[r2SCAN meta-GGA] Al2O3-capped fcc Al(100) with a thin, melt-quenched cap, layer areal density 51 atoms/nm², average of 2 samples, 128 Å² in-plane cell (remark: a learned potential made the layer): ⟨d(Al–Al)⟩ for adsorbate–substrate bonds = 2.73 angstrom, d(Al–O), mean over bonds between added atoms and substrate = 1.83 angstrom